Calculated properties

formula & space group & case & method & formation energy [eV/atom] \\
\hline
orthorhombic Co2CuGe3 (cobalt copper germanide) & P212121 & - & r2SCAN & -0.01 \\
orthorhombic SnVO2 (tin vanadium oxide) & Cmcm & - & r²SCAN+U+rVV10 & -1.85 \\
monoclinic SnMo2O5 (tin molybdenum oxide) & P21/c & - & r²SCAN+rVV10 & -1.96 \\
orthorhombic SbAsO5 & P212121 & NM calculation & r²SCAN+rVV10 & -1.24 \\
L12 Ni3Pd & - & - & PBEsol & 0.04 \\
tetragonal Ni9N (nickel nitride) & P4/mmm & - & r2SCAN & 0.06 \\
orthorhombic In3W2O10 (indium tungsten oxide) & I222 & - & r2SCAN & -2.04 \\
trigonal Cu3Ga2Sb3 (copper gallium antimonide) & P3 & - & r²SCAN+rVV10 & 0.15 \\
rhombohedral LuY5Cu6Ge6 (lutetium yttrium copper germanide) & R3 & NM calculation & r²SCAN+rVV10 & -0.77 \\
hexagonal Fe2AlSb (iron aluminum antimonide) & P-6m2 & - & r²SCAN+rVV10 & 0.02 \\
orthorhombic CuHfSnO5 (copper hafnium tin oxide) & Cmc21 & - & r²SCAN+rVV10 & -2.21 \\
Ca4TiO5 & C2/m & - & r²SCAN+U & -3.12 \\